DFT results

## BaCuBiSe$_3$ [P2$_1$/m]
N12 results
remark: doubtful: it includes the strain energy of another functional's geometry
heat of formation: -0.84 eV/atom

## PtPd$_4$Bi [C2/m]
r2SCAN+SOC results
mean density of states in a window of roughly ±0.2 eV centred on E$_F$: 0.609 states/eV per atom

## Pb$_4$SnSe$_4$Te [R$\bar{3}$m], (11$\bar{2}$0) face, 8.7 Å thick layer
HSE06 hybrid DFT results
EA: 3.42 eV

## α-cristobalite SiO$_2$, point defect Se$_\text{Si}$, sublattice concentration 1/8
PBEsol+D3(BJ) results
computed largest E$_g$ near the Fermi energy: 3.938 eV
computed HOMO-LUMO energy gap ΔE$_{HL}$: 3.938 eV
measured: undoped SiO2 (hexagonal, P3121): band gap 8.9 eV (direct)

## BV$_2$ [P$\bar{3}$m1]
HSE06 hybrid DFT results
mean density of states in a window of roughly ±0.4 eV centred on E$_F$: 0.451 states/eV per atom

## IrP$_2$ [P2$_1$/c], (010) face, 5.8 Å thick layer
PET-OMAD-S (machine-learned potential) results
γ$_{surf}$: 1.85 J m-2

## Tl$_5$BiSe$_4$ [C2/m]
DFT-LDA results
remark: doubtful: it includes the strain energy of another functional's geometry
heat of formation: -0.25 eV/atom

## MgSnAt$_4$, neutral point defect V$_\text{At}$ (next to 1 Mg and 2 Sn) in a sheet, 36-atom supercell
HSE06 hybrid DFT results
VBM depth below vacuum: 4.89 eV

## ordered TiSi$_{1.5}$Ge$_{0.5}$ [C2]
vdW-DF2 results
remark: doubtful: it includes the strain energy of another functional's geometry
mixing enthalpy with respect to Fddd TiSi$_2$ and Fddd TiGe$_2$: 26.61 meV per atom

## Sr$_2$Au$_3$Al [Pmm2]
r2SCAN meta-GGA results
bulk modulus B: 55 GPa

## SrMg$_4$Ag$_2$ [P4$_2$/mnm], (001) face, 6.8 Å thick layer
r2SCAN meta-GGA results
nearest-neighbor distance averaged over all atoms: 2.861 angstrom
film thickness measured between the outermost atomic centers: 4.424 angstrom
closest atom–atom distance: 2.762 angstrom

## ordered Cd$_2$SnSe$_{1.5}$S$_{2.5}$ [Pm]
r2SCAN meta-GGA results
harmonic mean of the directional hole effective masses: 0.647 m_e
mixing enthalpy with respect to I$\bar{4}$2m Cd$_2$SnSe$_4$ and I$\bar{4}$2m Cd$_2$SnS$_4$: 1.893 meV per atom